First-principles data

Crystal  Space group  System  Theory  Remark  Formation energy [eV/atom]
monoclinic Au3Ag4Sn2  C2/m  -  PBEsol  -  -0.08
tetragonal MgPt4Pd4  I4/mmm  -  HSE06  -  -0.33
monoclinic MnRuRh2Ga2  Cm  -  SevenNet-l3i5 (machine-learned potential)  -  -0.44
monoclinic ordered NbMoS1.5Se2.5  Cm  -  MS-B86bl  doubtful: it includes the strain energy of another functional's geometry  -0.76
tetragonal CaIr2GaSi  P4/nmm  -  PET-MAD-S 1.6 (machine-learned potential)  -  -0.89
rhombohedral ordered Mg0.25Hg0.75Te  R3m  -  HSE06  doubtful: it includes the strain energy of another functional's geometry  -0.47
monoclinic GeBiSbTe4  Pm  2D sheet, 1 layer  MS1  doubtful: it includes the strain energy of another functional's geometry  -0.10
tetragonal ordered Li2TlI0.5Cl2.5  I-42m  -  r2SCAN  -  -1.65